{"formula": "IrMoO5", "sg": "Amm2", "case": "-2.4% biaxial strain in the (001) plane, other dimensions held", "xc": "PBE", "mean density of states in a window of roughly ±0.2 eV centred on EF [states/eV per atom]": 0.275, "strain energy Es [meV atom⁻¹]": 29.64, "mean in-plane stress σ∥ (positive = tensile) [GPa]": -15.92}
{"formula": "N3 Ta2 Zr1", "sg": "#139", "xc": "PBEsol", "mean density of states in a window of roughly ±0.2 eV centred on EF [states/eV per atom]": 0.395}
{"formula": "ordered In₀.₅Ga₀.₅Bi", "sg": "#160", "xc": "optB86b-vdW", "mean density of states in a window of roughly ±0.2 eV centred on EF [states/eV per atom]": 0.113}
{"formula": "Hf1 Se2 Te2 V1", "case": "2D slab", "xc": "rVV10", "mean density of states in a window of roughly ±0.2 eV centred on EF [states/eV per atom]": 0.470, "spin polarization around the Fermi energy [%]": 61.75, "maximum local spin moment [μ_B]": 1.374}
{"formula": "Au1 Pt3", "sg": "#221", "case": "with the lattice vectors of Ni₃Au", "xc": "WC", "mean density of states in a window of roughly ±0.2 eV centred on EF [states/eV per atom]": 0.784, "mean Fermi speed [10⁵ m/s]": 5.180}
{"formula": "K4CuCrS4", "sg": "I222", "case": "+1% biaxial strain in the (001) plane", "xc": "PBEsol", "mean density of states in a window of roughly ±0.2 eV centred on EF [states/eV per atom]": 0.508, "spin polarization around the Fermi energy [%]": 100, "maximum local spin moment [μ_B]": 2.595, "strain energy Es [meV atom⁻¹]": 0.572, "mean in-plane stress σ∥ (positive = tensile) [GPa]": 0.428}
{"formula": "C3 Ge1 Ru4", "sg": "#160", "xc": "PBEsol", "mean density of states in a window of roughly ±0.2 eV centred on EF [states/eV per atom]": 0.634}
{"formula": "La1 Y1", "sg": "#187", "case": "+1.2% (0001) biaxial strain", "xc": "LDA", "mean density of states in a window of roughly ±0.2 eV centred on EF [states/eV per atom]": 1.750, "mean Fermi speed [10⁵ m/s]": 2.889, "strain energy Es [meV atom⁻¹]": 2.002, "mean in-plane stress σ∥ (positive = tensile) [GPa]": 0.804}
{"formula": "Ge4 Pd1 Pt3", "sg": "#6", "case": "uniaxially strained by +2% along [010], zero transverse strain", "xc": "PBE", "mean density of states in a window of roughly ±0.2 eV centred on EF [states/eV per atom]": 0.287, "strain energy Es [meV atom⁻¹]": 3.655, "stress along the uniaxial loading direction (positive for tension) [GPa]": 3.549}
{"formula": "Ca1 O3 Pb1", "sg": "#221", "xc": "WC", "remark": "doubtful", "mean density of states in a window of roughly ±0.2 eV centred on EF [states/eV per atom]": 0.123}
{"formula": "Heusler MnRh₂Ge", "xc": "PW91", "mean density of states in a window of roughly ±0.2 eV centred on EF [states/eV per atom]": 0.527, "mean Fermi speed [10⁵ m/s]": 3.790, "spin polarization around the Fermi energy [%]": 11.07, "maximum local spin moment [μ_B]": 3.590}
{"formula": "MgCuBi", "sg": "P4/nmm", "xc": "PBE", "mean density of states in a window of roughly ±0.2 eV centred on EF [states/eV per atom]": 0.198}
{"formula": "ZrSiGe2", "sg": "P-4m2", "xc": "PBEsol", "mean density of states in a window of roughly ±0.2 eV centred on EF [states/eV per atom]": 0.623, "mean Fermi speed [10⁵ m/s]": 2.988}
{"formula": "S3 Se1 Sn1 Ta1", "sg": "#156", "xc": "LDA", "mean density of states in a window of roughly ±0.2 eV centred on EF [states/eV per atom]": 0.461}
{"formula": "Pb1 Se6 Sn2 Sr1", "sg": "#44", "xc": "AM05", "mean density of states in a window of roughly ±0.2 eV centred on EF [states/eV per atom]": 0.324}
{"formula": "PdNiGeSi", "sg": "Pmn21", "case": "+1% biaxial strain in the (100) plane, other dimensions held", "xc": "PBE", "mean density of states in a window of roughly ±0.2 eV centred on EF [states/eV per atom]": 0.332, "strain energy Es [meV atom⁻¹]": 2.585, "mean in-plane stress σ∥ (positive = tensile) [GPa]": 2.850}
{"formula": "Co3 In1 N1", "sg": "#221", "case": "-1% [111] uniaxial strain", "xc": "RPBE", "mean density of states in a window of roughly ±0.2 eV centred on EF [states/eV per atom]": 0.558, "spin polarization around the Fermi energy [%]": -45.73, "maximum local spin moment [μ_B]": 1.004, "strain energy Es [meV atom⁻¹]": 0.868, "stress along the uniaxial loading direction (positive for tension) [GPa]": -2.303}
{"formula": "Ag1 Cu3 Ni2 Sn2", "sg": "#25", "case": "+1.5% [100] uniaxial strain", "xc": "LAK", "mean density of states in a window of roughly ±0.2 eV centred on EF [states/eV per atom]": 0.411}
{"formula": "Co1 Ni1 Pt2 Si4", "sg": "#6", "case": "with the lattice vectors of CoPt₂NiGe₄", "xc": "LDA", "mean density of states in a window of roughly ±0.2 eV centred on EF [states/eV per atom]": 0.369}
{"formula": "4H-Ag", "case": "uniaxially strained by +1.5% along [11̄00], zero transverse strain", "xc": "PBEsol", "mean density of states in a window of roughly ±0.2 eV centred on EF [states/eV per atom]": 0.275, "mean Fermi speed [10⁵ m/s]": 13.49, "strain energy Es [meV atom⁻¹]": 1.857, "stress along the uniaxial loading direction (positive for tension) [GPa]": 2.420}
{"formula": "Nb2CN", "sg": "P4/mmm", "case": "+1% biaxial strain in the (001) plane, other dimensions held", "xc": "optB88-vdW", "mean density of states in a window of roughly ±0.2 eV centred on EF [states/eV per atom]": 0.455, "mean Fermi speed [10⁵ m/s]": 7.706}
{"formula": "F6 Mg1 Pb1", "sg": "#123", "xc": "revTPSS", "mean density of states in a window of roughly ±0.2 eV centred on EF [states/eV per atom]": 0.327}
{"formula": "ordered Hf₁.₅Zr₀.₅N", "sg": "#38", "case": "-3% (001) biaxial strain", "xc": "PBE", "mean density of states in a window of roughly ±0.2 eV centred on EF [states/eV per atom]": 0.439, "mean in-plane stress σ∥ (positive = tensile) [GPa]": -14.12}
{"formula": "Bi1 O6 Sr2 Ti1", "sg": "#123", "xc": "r2SCAN", "mean density of states in a window of roughly ±0.2 eV centred on EF [states/eV per atom]": 0.085}